Computed values

Q: What does HSE06-D3//r2SCAN+rVV10 give for CH3Cl adsorbed on α-cristobalite SiO2(101) with 4.9 single silanols per nm² (coverage 0.61 per nm², intact) (remark: the same calculation in r2SCAN+rVV10 missed its lab check)?
A: The adsorption energy, negative when adsorption is favourable is -0.42 eV.

Task: estimate the r2SCAN+rVV10 result for BuSH adsorbed on β-Si3N4(0001) with 6.0 F and 6.0 NH per nm² (coverage 0.67 per nm², intact) (remark: not checked against measurements).
Answer: adsorption energy, negative when adsorption is favourable -0.56 eV

Task: estimate the rev-vdW-DF2//r2SCAN+rVV10 result for Hf(NMe2)4 adsorbed on bare Ge(100), with buckled dimers (p(2×2)) (coverage 0.78 per nm², intact) (remark: the same calculation in r2SCAN+rVV10 missed its lab check).
Answer: adsorption energy, negative when adsorption is favourable -2.23 eV

Q: What does RPA+rSE@PBEsol//r2SCAN+rVV10 give for the TMA precursor adsorbed on bare AlN(101̄0) (coverage 1.08 per nm², intact) (remark: not checked against measurements; counts from the monomer, though the vapour can be largely dimers; at best metastable, as a reacted form is lower in r2SCAN+rVV10)?
A: The adsorption energy, negative when adsorption is favourable is -2.78 eV.

Q: What does RPBE give for H2S adsorbed on bare Ru(10-10) (coverage 1.09 per nm², intact) (remark: the same calculation in r2SCAN+rVV10 missed its lab check; at best metastable, as a reacted form is lower in r2SCAN+rVV10)?
A: The adsorption energy, negative when adsorption is favourable is -0.85 eV.

Task: estimate the rev-vdW-DF2 result for Rh(acac)(CO)2 adsorbed on Rh(111) precovered with 5.7 NH per nm² (1.57 nm² cell, acac: acetylacetonate) (remark: this method missed its lab check on clean surfaces).
Answer: surface binding energy of the adsorbate, Eb (negative if bound) -2.42 eV and E_ads − E_ads(clean surface), positive if weaker 0.85 eV

Task: estimate the rev-vdW-DF2 result for SiHMe3 adsorbed on Mo(110), with half a layer of O in threefold hollows (2×1) (coverage 0.89 per nm², intact) (remark: not checked against measurements; at best metastable, as a reacted form is lower in r2SCAN+rVV10).
Answer: adsorption energy, negative when adsorption is favourable -0.84 eV

Task: estimate the HSE06-D3//r2SCAN+rVV10 result for Mo(CO)₆ adsorbed on the hydroxylated monoclinic HfO₂ (1̄11) surface (2.3 terminal OH/nm² and 2.3 bridging OH/nm²) (coverage 0.76 per nm², intact) (remark: not checked against measurements; a bond of the surface opens).
Answer: adsorption energy, negative when adsorption is favourable -1.21 eV

Q: What does optB88-vdW//rev-vdW-DF2 give for CO2 adsorbed on Ni/Si-terminated NiSi(111) (remark: the same calculation in rev-vdW-DF2 missed its lab check)?
A: The surface binding energy of the adsorbate, Eb (negative if bound) is -0.94 eV and the formation energy relative to H₂O(g), CH₄(g) and H₂(g) is 0.93 eV.

Task: estimate the HSE06-D3//r2SCAN+rVV10 result for ZnMe2 adsorbed on fluorinated α-Al2O3(0001), with 15.3 bridging F per nm² (coverage 0.73 per nm², intact) (remark: not checked against measurements).
Answer: adsorption energy, negative when adsorption is favourable -0.37 eV

Task: estimate the r2SCAN+rVV10 result for HfBr4 adsorbed on TiN(111), with a full layer of NH in the places of the next N (coverage 1.08 per nm², intact) (remark: not checked against measurements; an idealized termination).
Answer: adsorption energy, negative when adsorption is favourable -1.68 eV

Q: What does RPBE-D3//r2SCAN+rVV10 give for AlMe2Cl adsorbed on hydroxylated tetragonal SrTiO3(001), SrO-ended, with 3.3 OH that bridge two Sr and 3.3 lattice OH per nm² (coverage 0.83 per nm², intact) (remark: not checked against measurements; partly dissociated, with a bond stretched by over 18%; the real surface's reconstruction is left out; counts from the monomer, though the vapour can be largely dimers; the surface is metastable, as it has a lower form)?
A: The adsorption energy, negative when adsorption is favourable is -2.59 eV.

Task: estimate the ωB97M-V//r2SCAN+rVV10 result for Hf(NEtMe)4 adsorbed on bare Cu2O(111) (coverage 0.81 per nm², intact) (remark: not checked against measurements).
Answer: adsorption energy, negative when adsorption is favourable -4.06 eV

Task: estimate the RPBE-D3//r2SCAN+rVV10 result for NMe3 adsorbed on Si0.5Ge0.5(100)-(2×1), with one H on each dimer atom (coverage 0.82 per nm², intact) (remark: not checked against measurements; one random arrangement of the alloy).
Answer: adsorption energy, negative when adsorption is favourable -0.29 eV

Q: What does rev-vdW-DF2 give for Al(CH3CH(CH2)CH3)2Cl adsorbed on Al-terminated θ-CuAl2(001) (remark: this method missed its lab check)?
A: The surface binding energy of the adsorbate, Eb (negative if bound) is -1.62 eV and the formation energy relative to Al(s), CH₄(g), HCl(g) and H₂(g) is 2.38 eV.

Q: What does HSE06-D3//r2SCAN+rVV10 give for MeCHO adsorbed on Si(100)-(2×1), with one H on each dimer atom (coverage 0.85 per nm², intact) (remark: not checked against measurements; at best metastable, as a reacted form is lower in r2SCAN+rVV10)?
A: The adsorption energy, negative when adsorption is favourable is -0.31 eV.

Task: estimate the rev-vdW-DF2//r2SCAN+rVV10 result for CH₄ adsorbed on the fluorinated wurtzite ZnO(101̄0) surface with a surface F density of 11.9 nm⁻² (coverage 0.75 per nm², intact) (remark: not checked against measurements; the surface is metastable, as it has a lower form).
Answer: adsorption energy, negative when adsorption is favourable -0.14 eV

Task: estimate the optB88-vdW//rev-vdW-DF2 result for SiF₂ on Si-terminated C54 TiSi₂(111) with 17.6 preadsorbed Si atoms per nm² (1.36 nm² cell) (remark: the same calculation in rev-vdW-DF2 missed its lab check on clean surfaces; the surface itself rearranges; the layer rearranges into a lower form than its reference; the layer has a lower arrangement that the search missed; the search may have missed a lower arrangement of the layer).
Answer: surface binding energy of the adsorbate, Eb (negative if bound) -2.75 eV and E_ads − E_ads(clean surface), positive if weaker -1.14 eV

Task: estimate the HSE06-D3//r2SCAN+rVV10 result for hexafluorobutadiene adsorbed on hydroxylated bixbyite Y2O3(111), with 3.1 bridging OH per nm² (coverage 0.52 per nm², intact) (remark: not checked against measurements; at best metastable, as a reacted form is lower in r2SCAN+rVV10).
Answer: adsorption energy, negative when adsorption is favourable -2.07 eV

Q: What does RPBE-D3//r2SCAN+rVV10 give for Hf(NEtMe)4 adsorbed on bare InP(110) (coverage 0.68 per nm², intact) (remark: the same calculation in r2SCAN+rVV10 missed its lab check)?
A: The adsorption energy, negative when adsorption is favourable is -1.52 eV.

Q: What does rev-vdW-DF2 give for dimethylamine (DMA) on clean W(110) (coverage 0.88 per nm², intact) (remark: the same calculation in r2SCAN+rVV10 missed its lab check)?
A: The adsorption energy, negative when adsorption is favourable is -1.40 eV.

Task: estimate the r2SCAN+rVV10//rev-vdW-DF2 result for cyclo[CH(SiCl3)CHCHCHCH] adsorbed on Sc/Si-terminated ScSi(010) (axes c < a < b) (remark: the same calculation in rev-vdW-DF2 missed its lab check; some starts fell apart, so it may be short-lived).
Answer: surface binding energy of the adsorbate, Eb (negative if bound) -1.86 eV and E_form using HCl, SiH₄, CH₄ and H₂ gases as references 2.22 eV

Q: What does rev-vdW-DF2//r2SCAN+rVV10 give for F₂ on 4H-polytype SiC(0001) whose top Si atoms each carry one H (coverage 1.02 per nm², intact) (remark: not checked against measurements; at best metastable, as a reacted form is lower in r2SCAN+rVV10)?
A: The adsorption energy, negative when adsorption is favourable is -0.08 eV.

Task: estimate the HSE06-D3//r2SCAN+rVV10 result for atomic O adsorbed on hydroxylated hexagonal La2O3(0001), with 10.0 OH per nm² (coverage 0.83 per nm²) (remark: not checked against measurements; one of several forms of this termination; the surface is metastable, as it has a lower form; a bond of the surface opens).
Answer: adsorption energy, negative when adsorption is favourable -0.99 eV and adsorption energy using one-half the total energy of free O₂ as the zero 1.73 eV

Q: What does rev-vdW-DF2 give for RuF4 adsorbed on Ru/Si-terminated CsCl-type RuSi(110) (remark: this method missed its lab check)?
A: The surface binding energy of the adsorbate, Eb (negative if bound) is -3.77 eV and the formation energy referenced to solid Ru and gas-phase HF and H₂ is 0.30 eV.

Q: What does RPBE-D3//r2SCAN+rVV10 give for NH₂ on hydroxylated monoclinic ZrO₂(1̄11) with 4.5 bridging OH per nm² (coverage 0.75 per nm², intact) (remark: not checked against measurements)?
A: The adsorption energy, negative when adsorption is favourable is -0.94 eV.